Calculated properties

Task: estimate the r²SCAN+rVV10 result for C₁₀H₅Cl₂NO₂ (space group P1̄).
Answer: ΔHf -0.2 eV atom⁻¹